crystal, space group, method, remark, mixing energy relative to CsAlF₄ and CsGaF₄ in the P4/mmm structure [meV per atom]
Cs₂AlGaF₈, "I4/mmm, no. 139", PBEsol, doubtful: the cell and its end members may not have kept one structure, 1.098